{"formula": "(110) tetragonal Y-Au-Ga compound Y3Au2Ga surface", "sg": "P4/mmm", "case": "film 10.0 angstroms in thickness", "xc": "DFT-r2SCAN", "surface energy σ [J/m²]": 1.08}
{"formula": "(11-20) rhombohedral ordered Mg0.25Cd0.75S0.25Te0.75 surface", "sg": "R3m", "case": "film 11.2 angstroms in thickness", "xc": "DFT-r2SCAN", "surface energy σ [J/m²]": 0.28}
{"formula": "Sr3IrN3", "sg": "P63/m", "case": "(0001) surface, 5.2 Å film", "xc": "DFT-PBEsol", "surface energy σ [J/m²]": 0.66}
{"formula": "Pb2CdSe2Te", "sg": "P-3m1", "case": "(11-20) surface, 8.6 Å film", "xc": "DFT-PBEsol", "surface energy σ [J/m²]": 0.29}
{"formula": "(110) tetragonal Sc-Co-Ni compound Sc4CoNi3 surface", "sg": "P4/mmm", "case": "film 6.6 angstroms in thickness", "xc": "PET-OMat-S (machine-learned potential)", "surface energy σ [J/m²]": 1.33}
{"formula": "(110) orthorhombic Sr-Sn-Bi compound Sr2Sn2Bi surface", "sg": "Cmmm", "case": "film 13.1 angstroms in thickness", "xc": "PET-OMAD-S (machine-learned potential)", "surface energy σ [J/m²]": 0.52}
{"formula": "(100) tetragonal Hf-Ta-Nb compound HfTaNb surface", "sg": "I4mm", "case": "film 8.4 angstroms in thickness", "xc": "PET-MAD-S 1.6 (machine-learned potential)", "surface energy σ [J/m²]": 2.33}
{"formula": "hexagonal titanium zinc nitride (Ti2ZnN)", "sg": "P63/mmc", "case": "(10-10) surface, film 5.2 angstroms in thickness", "xc": "DFT-HSE06", "remark": "doubtful: it includes the strain energy of another functional's geometry", "surface energy σ [J/m²]": 2.15}